DFT results

| Crystal | Symmetry | System | Method | Remark | Result |
|---|---|---|---|---|---|
| alpha-alumina | R3̄c | Oᵢ–Cl_O complex, charge-state-specific ground-state geometry | HSE06 hybrid DFT | not checked against measurements | change in charged-state formation energy at E_F = VBM, q = +1, hydrostatic ΔV/V = -1.5% 522 meV; change in charged-state formation energy at E_F = VBM, q = +1, hydrostatic ΔV/V = +1.5% -510 meV; strain-induced shift in formation energy under -2% in-plane biaxial strain on (001), q = +1, E_F = E_VBM 1257 meV; strain-induced shift in formation energy under +2% in-plane biaxial strain on (001), q = +1, E_F = E_VBM -981 meV; formation enthalpy change of the defect in charge state +1 with uniaxial loading along [100] to -1% strain, preferred orientation, Fermi energy at the valence-band edge 152 meV; formation enthalpy change of the defect in charge state +1 with uniaxial loading along [100] to +1% strain, preferred orientation, Fermi energy at the valence-band edge -250 meV |
| α-quartz silica | - | P_Si center, charge-state-specific ground-state geometry | HSE06 hybrid DFT | not checked against measurements | change in charged-state formation energy at E_F = VBM, q = -1, hydrostatic ΔV/V = -1.5% 23 meV; change in charged-state formation energy at E_F = VBM, q = -1, hydrostatic ΔV/V = +1.5% -27 meV; strain-induced shift in formation energy under -2% in-plane biaxial strain on (001), q = -1, E_F = E_VBM 138 meV; strain-induced shift in formation energy under +2% in-plane biaxial strain on (001), q = -1, E_F = E_VBM -194 meV; formation enthalpy change of the defect in charge state -1 with uniaxial loading along [100] to -1% strain, preferred orientation, Fermi energy at the valence-band edge 27 meV; formation enthalpy change of the defect in charge state -1 with uniaxial loading along [100] to +1% strain, preferred orientation, Fermi energy at the valence-band edge -72 meV |
| silicon | - | Zn_Si–As_Si complex, charge-state-specific ground-state geometry | HSE06 hybrid DFT | - | change in charged-state formation energy at E_F = VBM, q = -1, hydrostatic ΔV/V = -1.5% 37 meV; change in charged-state formation energy at E_F = VBM, q = -1, hydrostatic ΔV/V = +1.5% -40 meV; change in defect formation energy at -2% biaxial strain in the (001) plane, most favorable orientation, charge state -1, Fermi level at the VBM -43 meV; change in defect formation energy at +2% biaxial strain in the (001) plane, most favorable orientation, charge state -1, Fermi level at the VBM -244 meV; formation enthalpy change of the defect in charge state -1 with uniaxial loading along [110] to -1% strain, preferred orientation, Fermi energy at the valence-band edge -62 meV; formation enthalpy change of the defect in charge state -1 with uniaxial loading along [110] to +1% strain, preferred orientation, Fermi energy at the valence-band edge -57 meV |
| HfO2 | Pca21 | F on O's site next to Si on Hf's site, in its lowest form at each charge | HSE06 hybrid DFT | not checked against measurements | change in charged-state formation energy at E_F = VBM, q = +1, hydrostatic ΔV/V = -1.5% 93 meV; change in charged-state formation energy at E_F = VBM, q = +1, hydrostatic ΔV/V = +1.5% -107 meV; strain-induced shift in formation energy under -2% in-plane biaxial strain on (001), q = +1, E_F = E_VBM 153 meV; strain-induced shift in formation energy under +2% in-plane biaxial strain on (001), q = +1, E_F = E_VBM -244 meV; formation energy relative to the unstrained crystal at -1% strain under [100] uniaxial stress, charge +1, Fermi energy at the valence band edge 73 meV; formation energy relative to the unstrained crystal at +1% strain under [100] uniaxial stress, charge +1, Fermi energy at the valence band edge -82 meV |
| B2 NiAl | Pm-3m | Re on Al's site | GGA-PBEsol | not checked against measurements | ΔE_f at a hydrostatic volume change ΔV/V_0 = -1.5% 52 meV; ΔE_f at a hydrostatic volume change ΔV/V_0 = +1.5% -46 meV; strain-induced change in formation energy, (001) biaxial strain of -2% 7 meV; strain-induced change in formation energy, (001) biaxial strain of +2% -79 meV; strain-induced shift in formation energy, uniaxial stress along [100], ε = -1% 4 meV; strain-induced shift in formation energy, uniaxial stress along [100], ε = +1% -10 meV |
| B2 ruthenium aluminide | Pm3̄m | Hf_Ru center | GGA-PBEsol | not checked against measurements | ΔE_f at a hydrostatic volume change ΔV/V_0 = -1.5% 195 meV; ΔE_f at a hydrostatic volume change ΔV/V_0 = +1.5% -192 meV; strain-induced change in formation energy, (001) biaxial strain of -2% 265 meV; strain-induced change in formation energy, (001) biaxial strain of +2% -271 meV; strain-induced shift in formation energy, uniaxial stress along [100], ε = -1% 45 meV; strain-induced shift in formation energy, uniaxial stress along [100], ε = +1% -47 meV |
| 4H-silicon carbide | - | Cd_Si center, charge-state-specific ground-state geometry | HSE06 hybrid DFT | not checked against measurements | hydrostatic strain-induced shift in formation energy for charge state q = 0 at ΔV/V = -1.5% 225 meV; hydrostatic strain-induced shift in formation energy for charge state q = 0 at ΔV/V = +1.5% -221 meV; change in defect formation energy at -2% biaxial strain in the (001) plane for charge state 0 378 meV; change in defect formation energy at +2% biaxial strain in the (001) plane for charge state 0 -413 meV; ΔE_form (-1% strain, uniaxial stress ∥ [100], q = 0, most stable orientation) 73 meV; ΔE_form (+1% strain, uniaxial stress ∥ [100], q = 0, most stable orientation) -84 meV |
| hexagonal lanthanum oxide | - | Oᵢ–Si_La complex, charge-state-specific ground-state geometry | HSE06 hybrid DFT | the pair may not be bound; not checked against measurements | change in charged-state formation energy at E_F = VBM, q = +1, hydrostatic ΔV/V = -1.5% 123 meV; change in charged-state formation energy at E_F = VBM, q = +1, hydrostatic ΔV/V = +1.5% -136 meV; strain-induced shift in formation energy under -2% in-plane biaxial strain on (001), q = +1, E_F = E_VBM -400 meV; strain-induced shift in formation energy under +2% in-plane biaxial strain on (001), q = +1, E_F = E_VBM 275 meV; formation enthalpy change of the defect in charge state +1 with uniaxial loading along [100] to -1% strain, preferred orientation, Fermi energy at the valence-band edge -38 meV; formation enthalpy change of the defect in charge state +1 with uniaxial loading along [100] to +1% strain, preferred orientation, Fermi energy at the valence-band edge -33 meV |
| aluminum nitride | - | V_N–Zr_Al complex, charge-state-specific ground-state geometry | HSE06 hybrid DFT | not checked against measurements | change in charged-state formation energy at E_F = VBM, q = -1, hydrostatic ΔV/V = -1.5% 143 meV; change in charged-state formation energy at E_F = VBM, q = -1, hydrostatic ΔV/V = +1.5% -148 meV; strain-induced shift in formation energy under -2% in-plane biaxial strain on (001), q = -1, E_F = E_VBM 450 meV; strain-induced shift in formation energy under +2% in-plane biaxial strain on (001), q = -1, E_F = E_VBM -523 meV; formation enthalpy change of the defect in charge state -1 with uniaxial loading along [100] to -1% strain, preferred orientation, Fermi energy at the valence-band edge 71 meV; formation enthalpy change of the defect in charge state -1 with uniaxial loading along [100] to +1% strain, preferred orientation, Fermi energy at the valence-band edge -128 meV |
| β-silicon nitride | - | V_N–P_Si complex, charge-state-specific ground-state geometry | HSE06 hybrid DFT | the supercell may bias an open shell's anisotropy; not checked against measurements | change in charged-state formation energy at E_F = VBM, q = -3, hydrostatic ΔV/V = -1.5% 198 meV; change in charged-state formation energy at E_F = VBM, q = -3, hydrostatic ΔV/V = +1.5% -230 meV; strain-induced shift in formation energy under -2% in-plane biaxial strain on (001), q = -3, E_F = E_VBM -8 meV; strain-induced shift in formation energy under +2% in-plane biaxial strain on (001), q = -3, E_F = E_VBM -234 meV; formation enthalpy change of the defect in charge state -3 with uniaxial loading along [100] to -1% strain, preferred orientation, Fermi energy at the valence-band edge -62 meV; formation enthalpy change of the defect in charge state -3 with uniaxial loading along [100] to +1% strain, preferred orientation, Fermi energy at the valence-band edge -67 meV |
| ordered Hf₀.₅Zr₀.₅O₂ | Pc | Si_Hf center, ordered phase of the alloy, minimum-energy defect configuration at each q | HSE06 hybrid DFT | not checked against measurements | hydrostatic strain-induced shift in formation energy for charge state q = 0 at ΔV/V = -1.5% 133 meV; hydrostatic strain-induced shift in formation energy for charge state q = 0 at ΔV/V = +1.5% -138 meV; change in defect formation energy at -2% biaxial strain in the (001) plane for charge state 0 217 meV; change in defect formation energy at +2% biaxial strain in the (001) plane for charge state 0 -312 meV; strain-induced shift in formation energy for charge state q = 0, uniaxial stress along [100], ε = -1% 61 meV; strain-induced shift in formation energy for charge state q = 0, uniaxial stress along [100], ε = +1% -73 meV |
| θ-copper dialuminide | - | vanadium-for-aluminum substitution | GGA-PBEsol | it may have changed its form; not checked against measurements | ΔE_f at a hydrostatic volume change ΔV/V_0 = -1.5% -42 meV; strain-induced change in formation energy, (001) biaxial strain of -2% -42 meV; strain-induced change in formation energy, (001) biaxial strain of +2% 6 meV |
| B20 CoSi | P213 | Be on Co's site | GGA-PBEsol | not checked against measurements | ΔE_f at a hydrostatic volume change ΔV/V_0 = -1.5% 17 meV; ΔE_f at a hydrostatic volume change ΔV/V_0 = +1.5% -20 meV; strain-induced change in formation energy, (001) biaxial strain of -2% 15 meV; strain-induced change in formation energy, (001) biaxial strain of +2% -40 meV; strain-induced shift in formation energy, uniaxial stress along [100], ε = -1% 4 meV; strain-induced shift in formation energy, uniaxial stress along [100], ε = +1% -6 meV |
| rhodium | - | Re_Rh center | GGA-PBEsol | this method missed its lab check | ΔE_f at a hydrostatic volume change ΔV/V_0 = -1.5% 26 meV; ΔE_f at a hydrostatic volume change ΔV/V_0 = +1.5% -22 meV; strain-induced change in formation energy, (111) biaxial strain of -2% 60 meV; strain-induced change in formation energy, (111) biaxial strain of +2% -38 meV; strain-induced shift in formation energy, uniaxial stress along [100], ε = -1% 7 meV; strain-induced shift in formation energy, uniaxial stress along [100], ε = +1% -6 meV |
| IGZO | P2/m | Ag_Ga center, ordered cations, ground-state configuration in each charge state | HSE06 hybrid DFT | the supercell may bias an open shell's anisotropy; not checked against measurements | change in charged-state formation energy at E_F = VBM, q = +1, hydrostatic ΔV/V = -1.5% 143 meV; change in charged-state formation energy at E_F = VBM, q = +1, hydrostatic ΔV/V = +1.5% -146 meV; strain-induced shift in formation energy under -2% in-plane biaxial strain on (001), q = +1, E_F = E_VBM 125 meV; strain-induced shift in formation energy under +2% in-plane biaxial strain on (001), q = +1, E_F = E_VBM -113 meV; formation energy relative to the unstrained crystal at -1% strain under [100] uniaxial stress, charge +1, Fermi energy at the valence band edge -16 meV; formation energy relative to the unstrained crystal at +1% strain under [100] uniaxial stress, charge +1, Fermi energy at the valence band edge 12 meV |
| baddeleyite (zirconia) | - | Sn_Zr center, charge-state-specific ground-state geometry | HSE06 hybrid DFT | the supercell may bias an open shell's anisotropy; not checked against measurements | change in charged-state formation energy at E_F = VBM, q = +1, hydrostatic ΔV/V = -1.5% 13 meV; change in charged-state formation energy at E_F = VBM, q = +1, hydrostatic ΔV/V = +1.5% -30 meV; strain-induced shift in formation energy under -2% in-plane biaxial strain on (001), q = +1, E_F = E_VBM -121 meV; strain-induced shift in formation energy under +2% in-plane biaxial strain on (001), q = +1, E_F = E_VBM 20 meV; formation energy relative to the unstrained crystal at -1% strain under [100] uniaxial stress, charge +1, Fermi energy at the valence band edge -8 meV; formation energy relative to the unstrained crystal at +1% strain under [100] uniaxial stress, charge +1, Fermi energy at the valence band edge 3 meV |
| wurtzite ZnO | P63mc | Zr on Zn's site, in its lowest form at each charge | HSE06 hybrid DFT | not checked against measurements | change in charged-state formation energy at E_F = VBM, q = +2, hydrostatic ΔV/V = -1.5% 168 meV; change in charged-state formation energy at E_F = VBM, q = +2, hydrostatic ΔV/V = +1.5% -166 meV; strain-induced shift in formation energy under -2% in-plane biaxial strain on (001), q = +2, E_F = E_VBM 359 meV; strain-induced shift in formation energy under +2% in-plane biaxial strain on (001), q = +2, E_F = E_VBM -426 meV; formation energy relative to the unstrained crystal at -1% strain under [100] uniaxial stress, charge +2, Fermi energy at the valence band edge 87 meV; formation energy relative to the unstrained crystal at +1% strain under [100] uniaxial stress, charge +2, Fermi energy at the valence band edge -24 meV |